DFT results

- Mg2C3 (space group C2/m, monoclinic), Mg-site Pb, dopant: Pb, 12.5%: HSE06 calculated widest gap near the Fermi level 1.575 eV, calculated gap between filled and empty levels 1.575 eV
- Ba2TaN3 (space group C2/c), (001) surface, 6.6 Å film: HSE06 calculated band gap 2.53 eV
- Sn3Pb2Cd3S8 (space group Pmm2, orthorhombic): SCAN+rVV10 (remark: doubtful: it includes the strain energy of another functional's geometry) energy of formation -0.54 eV per atom
- Os2CeSi2 (space group I4/mmm, tetragonal): PBEsol+SOC calculated band gap 0.00 eV